We ran HSE on half-Heusler TmNiSb and found that its DOS within ~0.4 eV of E_F is 1.395 states/eV per atom, its spin polarisation of the electronic states near the Fermi level is -95.73 % and its max. atomic spin moment m_s is 1.799 Bohr magnetons.